First-principles data

Formula, Symmetry, Case, Method, Remark, Result
amorphous HfO2 sandwiched between TiN(001) electrodes with 5.2 additional O atoms/nm², -, O atom (bonded to 1 Ti at 1.87 Å and 2 Hf at 2.18 to 2.20 Å; 2.8 Å from the defect's centre; 2.1 Å into the amorphous HfO2 from the electrode's outer plane) at Cl on N's site (in the electrode's outer plane) in a stack, LAK ΔSCF on r2SCAN geometries, "atoms' shifts narrowly missed their lab check; one small model of the interface; the stack has a lower, rebuilt form; includes a wider rearrangement of the stack; atoms move off their sites; the shift's zero is unsure by a few tenths of an eV", O 1s binding energy minus its average over sites 3 to 5.5 Å from the metal in amorphous HfO2 without the defect 0.20 eV
gas-phase dipolar dissociation e⁻ + CaH → Ca⁺ + H⁻ + e⁻, -, -, CCSD(T)//ωB97X-D3(BJ), not checked against measurements, thermochemical threshold at 0 K 7.04 eV
free-standing (011) slab of monoclinic (P21/c) ZrO2 with 8 cation layers, -, 3 O_ads (peroxide)/38 Å² on each face, LDA on r2SCAN+rVV10 geometries, not checked against measurements, "surface energy per unit area (mean of both faces, relative to the crystal and free O2 at 0 K) 1.71 J m⁻²; E − E_ref (ref.: bulk monoclinic P21/c with isolated O2 at 0 K) 507.1 meV per cation; oxygen adsorption energy E_ads per adatom in the peroxo configuration, with respect to the clean film and O2 (exothermic if negative) 0.019 eV; magnitude of the vacuum potential step across the slab 0.01 eV"
amorphous In-Ga-Zn-O (In:Ga:Zn = 3:1:1), -, "Ga atom (neighbours O at 1.86, 1.87, 1.88 and 1.89 Å; nearest metal Ga at 2.98 Å; 3.97 Å from the defect) at an O vacancy holding one H (charge 0; as H on metal; the missing O was bonded to 2 In, 1 Ga and 1 Zn; nearest metals In at 2.0 Å, In at 2.1 Å, In at 2.5 Å, Zn at 2.6 Å and Ga at 3.2 Å)", r2SCAN, a learned potential made the glass; this form is never the stable one in HSE06, s-projected atomic spin population (PAW sphere) 0.003 electrons; p-orbital spin population in the atom's PAW sphere 0.004 electrons; local d spin magnetization in the PAW sphere 0.002 electrons
Sb + Ta system (two neutral atoms in free space), -, "energies in the center-of-mass system, collision at zero impact parameter, lowest state found", scalar-relativistic r2SCAN, "not checked against measurements; lacks spin-orbit coupling, which matters here", r_min at 1 eV 1.995 Å; r_min at 3 eV 1.921 Å; r_min at 10 eV 1.763 Å; r_min at 30 eV 1.537 Å; r_min at 100 eV 1.249 Å
a-InGaZnO4 at a low density of 5.24 g/cm³, -, "Ga atom (bonded to 4 O at 1.81 to 1.88 Å) (the 3rd highest in coupling of 4 such), pristine, quenched model 3", LAK on r2SCAN geometries, such values missed their lab check; a learned potential made the glass, ⁷¹Ga quadrupolar coupling constant C_Q -11.8 MHz
"B-doped wurtzite AlN (16.7% of cations replaced), dopants in full columns along [0001]", -, "relaxed lattice, Al40B8N48 simulation cell, single ferroelectric domain", r2SCAN, not checked against measurements, "e33 1.36 C m⁻²; e31 -0.50 C m⁻²; e15 -0.17 C m⁻²; effective piezoelectric stress coefficient e31,f of a clamped film -0.93 C m⁻²"
the gas-phase reaction Ta(NtBu)(NEtMe)3 + NH3 → Ta(NtBu)(NH2)(NEtMe)2 + HNEtMe, -, -, PBE0-D3(BJ), not checked against measurements, "heat of reaction at 298 K (ΔH, negative if exothermic) 7.0 kJ/mol; reaction entropy change at 298 K, 1 bar 46 J/(mol K)"
gas-phase dissociative electron attachment e⁻ + SnCl3(NEt2) → SnCl3⁻ + NEt2, -, -, PBE0-D3(BJ)//ωB97X-D3(BJ), not checked against measurements, thermochemical threshold at 0 K -1.62 eV
5-layer stack of WSe2 in AbA BcB CbC BaB AcA stacking, -, "stacking listed bottom to top, anions in uppercase", r2SCAN+rVV10, -, in-plane lattice constant held at the single-layer value 3.303 Å
Br-covered W(110) surface (atomic Br adlayer), -, cell cross-section 1.14 nm^2, RPBE//rev-vdW-DF2, -, "adsorbate formation energy averaged over the layer, 8.8 nm⁻², with the chemical potential set by Br2(g) -1.66 eV; adsorbate formation energy averaged over the layer, 10.5 nm⁻², with the chemical potential set by Br2(g) -1.36 eV"
clean (100)-oriented TiN surface, -, "surface Ti atom (bonded to 5 N, and to I of the adsorbate; 0.1 Å below the adsorbate-free surface's top heavy atom; one of 4 alike) beside intact adsorbed HfI4, areal coverage of 0.86 per square nanometer", PBEsol ΔSCF on r2SCAN+rVV10 geometries, "its lab check passed, but had no case like this; its calibration, in a metal, may not carry over", titanium 2p3/2 electron binding energy below the Fermi level after calibration against a single experimental peak 454.76 eV
"model Ru native oxide: disordered RuO2 overlayer on Ru(0001), 3.8 OH per nm²", -, "reaction OH* + Hacac → acac* + H2O (Hacac = acetylacetone (enol)), simulation cell cross-section 1.57 nm²", r2SCAN+rVV10, one patch of a glass that a learned potential made, newly formed Ru-O bond length in the product 2.14 Å
rutile RhO2, -, -, rev-vdW-DF2, open d shells are described poorly without a U, closest O–O separation 2.456 Å; shortest oxygen-rhodium distance 1.954 Å; closest Rh–Rh separation 3.104 Å
"oxygen vacancy in amorphous mixed Ga–Zn oxide, metal ratio Ga:Zn = 1:1", -, mean for O sites in Ga1Zn3 coordination, r2SCAN, a learned potential made the glass; not checked against measurements, site energy relative to the O-site mean in charge state +2 0.03 eV
ZnO, -, "gold incorporated on the zinc sublattice, charge +2, spin 1/2, about Cs symmetry, nucleus: O with 1 Au at 2.03 Å and 3 Zn at 2.04 to 2.10 Å, 3.13 Å from the atom with the most spin", HSE06, -, smallest-magnitude principal value of the ¹⁷O hyperfine tensor 0.21 MHz; principal component of A(¹⁷O) with the second-largest magnitude 2.12 MHz; ¹⁷O HFC principal value A_ii (greatest in magnitude) -9.25 MHz; core contribution to the ¹⁷O Fermi contact term 1.78 MHz
amorphous Ga2O3, -, "O atom (neighbours Ga at 1.78 Å (which has 4 O), Ga at 1.78 Å (3 O); 3.3 Å from the defect) at an O vacancy (charge +1; the missing O was bonded to 4 Ga; nearest metals Ga at 1.7 Å, Ga at 2.1 Å, Ga at 2.2 Å, Ga at 2.3 Å and Ga at 3.3 Å)", r2SCAN, not checked against measurements; a learned potential made the glass; this form is never the stable one in HSE06, contact hyperfine parameter for O-17 -28.0 MHz; smallest-magnitude principal value of the ¹⁷O hyperfine tensor -16.4 MHz; principal value of A(¹⁷O) with the second-largest magnitude -17.3 MHz; largest-magnitude principal component of the oxygen-17 hyperfine interaction -50.3 MHz
the gas-phase reaction W(NEtMe)6 → WH(NEtMe)5 + MeN=CHMe, -, -, transition-state theory on PBE0-D3(BJ), not checked against measurements, log10 of the high-pressure-limit unimolecular rate constant k∞ in s⁻¹ at 200 °C -14.2; log10 of the high-pressure-limit unimolecular rate constant k∞ in s⁻¹ at 300 °C -9.4; log10 of the high-pressure-limit unimolecular rate constant k∞ in s⁻¹ at 400 °C -6.1
amorphous SiO2 with 4.1 OH per nm², -, "band of the Si-O stretch of OH bonded to Si (mixed with the bend of OH bonded to Si; the higher in wavenumber of 2 such; one mode per cell) at the reacting site before the step O-H* + O-SiH3* → (O)2SiH2* + H2 (earlier: SiH3(NiPr2) binds at O-H and loses NiPr2 as HNiPr2), 1.5 nm² cell", rev-vdW-DF2, "one small patch, and a learned potential made the glass", mean length of the bonds involved in the stretch 1.609 Å
SiH2OCH3* → CH3O* + SiH2* on the Si-terminated ZrSi2(021) surface (c < a < b), -, -, harmonic transition-state theory on optB88-vdW//rev-vdW-DF2, the same calculation in rev-vdW-DF2 missed its lab check on barriers, "log₁₀ of the forward rate constant k_f (s⁻¹) at 200 °C 4.3; log₁₀ of the forward rate constant k_f (s⁻¹) at 300 °C 5.7; log₁₀ of the forward rate constant k_f (s⁻¹) at 400 °C 6.8; log10 of the reverse rate coefficient in s⁻¹ per surface site at 300 °C, for unit coverages of the reacting species 2.8"
"hydroxylated α-Al2O3(0001), with 15.3 bridging OH per nm²", -, "band of the Si-O stretch of O bonded to two Al and Si (mixed with the skeletal bend at Si bonded to two C, N and O; one mode per cell) at the reacting site after the step O-H* + SiMe2(NMe2)2 → O-SiMe2(NMe2)* + HNMe2, 1.4 nm² cell", rev-vdW-DF2, the product may have lower forms, mean length of the bonds involved in the stretch 1.657 Å
NbN, "P-6m2, #187", "silicon diffusing by the vacancy mechanism, at a N lattice site with a paired N vacancy, rich limits bounded by the pure elements or by spontaneously forming vacancies, no competing compounds included", optB86b-vdW on r2SCAN geometries, the same calculation in r2SCAN missed its lab check; diffusion in real samples may be far faster, "activation energy of diffusion with equilibrium vacancies, Nb-rich 5.00 eV; activation energy of diffusion with equilibrium vacancies, N-rich 7.67 eV"
ScAl7N8, "Cm, #8", "arsenic at an interstitial site, chemically ordered alloy", DD-RSH-CAM, a lower state may be missing; an unsure finite-size correction; this method missed its lab check, (5+/3+) level relative to the valence band maximum 1.98 eV; (5+/3+) level's depth below the conduction band minimum 4.04 eV
vacancy of Mo beside O on S's site in free-standing monolayer 2H-MoS2, -, -, rev-vdW-DF2, such values missed their lab check, (+/0) level relative to the valence band maximum -0.04 eV; (+/0) level's depth below the conduction band minimum 1.76 eV; vacuum-referenced (+1/0) charge transition level -6.20 eV; (0/-) level relative to the valence band maximum 0.99 eV; (0/-) level's depth below the conduction band minimum 0.73 eV; vacuum-referenced (0/-1) charge transition level -5.17 eV